DFT results

At the r2SCAN level, SrNbF7 in P21/m shows a hole–LO-phonon Fröhlich coupling αh of 11.7 and an average LO phonon energy of 44 meV.
At the r2SCAN + spin-orbit coupling level, CaCu4P2 in #136 (remark: The undoped crystal's own electrons and holes change the coefficient by 10 μV/K or more up to 10²¹ per cm³ at 300 K, up to 10²¹ at 600 K and up to 10²¹ at 900 K, and the second set's often at heavier doping and lower temperature too. Those values, of which some even have their sign reversed, hang on the overlap, and on giving electrons and holes the same relaxation time. r2SCAN can close a real gap) shows a thermopower S (undoped, T = 300 K) of -5 uV/K, a thermopower S (undoped, T = 600 K) of -9 uV/K and a thermopower S (undoped, T = 900 K) of -16 uV/K.
At the r2SCAN level, Mg3ZnO4 in #221 (T = 600 K) shows a median free path ℓ of the phonons that carry heat of 49 nm, a median group velocity of heat-carrying phonons of 5.3 km s⁻¹ and a median lifetime of the phonons responsible for heat conduction of 6.6 ps.
According to r2SCAN, RbLiZn2O3 in P42/mnm has a shortest Li–O bond length of 1.92 Å, a shortest Zn–O bond length of 1.94 Å and a shortest Rb–O bond length of 2.97 Å.
According to r2SCAN+U, MnSnO4 in Cmmm (remark: without LO-TO splitting) has a highest phonon wavenumber at q = 0 (without LO–TO splitting) of 781 cm-1.
At the r2SCAN + spin-orbit coupling level, conduction electrons in zinc(II) chloride in #137 shows an absolute Seebeck coefficient S(T = 900 K) at doping level N = 1e+18 cm⁻³ of -518 uV/K, an absolute Seebeck coefficient S(T = 900 K) at doping level N = 1e+19 cm⁻³ of -321 uV/K and an absolute Seebeck coefficient S(T = 900 K) at doping level N = 1e+20 cm⁻³ of -144 uV/K.
At the r2SCAN+rVV10 level, Na2MnGe2Se6 in I4/mcm shows a square root of the per-axis mean-square displacement (MSD) of Na at 298 K of 0.249 Å, a square root of the per-axis mean-square displacement (MSD) of Mn at 298 K of 0.150 Å, a square root of the per-axis mean-square displacement (MSD) of Ge at 298 K of 0.125 Å and a square root of the per-axis mean-square displacement (MSD) of Se at 298 K of 0.141 Å.
According to r2SCAN, Y3CuGeS7 in P63 has a strongest infrared line wavenumber of 247 cm-1, an integrated IR intensity (strongest peak) of 2156 km/mol, a total infrared intensity of 5092 km/mol and a highest polar longitudinal optical phonon frequency of 436 cm-1.
According to HSE06 + spin-orbit coupling, MgBe2As2 in #164 has a thermopower S (undoped, T = 600 K) of -234 uV/K and a thermopower S (undoped, T = 900 K) of -188 uV/K.
According to r2SCAN+U, Li2FeSiO4 in P21/c (at 300 K) has a κL,a of 10 W/(m·K), a lattice thermal conductivity along the b axis of 8.0 W/(m·K) and a lattice thermal conductivity along the c axis of 7.4 W/(m·K).
According to r2SCAN, the Al 2p level in Mn2CoAl in #216 (reference: aluminium, in space group 225) has a Fermi-level-referenced binding energy (BE) of 71.94 eV, a XPS chemical shift of -0.76 eV, an initial-state shift of -1.11 eV and a final-state contribution to the core-level shift of 0.36 eV.
According to r2SCAN+rVV10, CuSbS3 in R-3 (at 600 K) has a third-order anharmonic force in classically sampled thermal configurations as a percent of the harmonic force of 24, a percent of heat-carrying phonon scattering due to four-phonon processes of 14 and a percentage of lattice thermal conductivity from wave-like tunnelling of 3.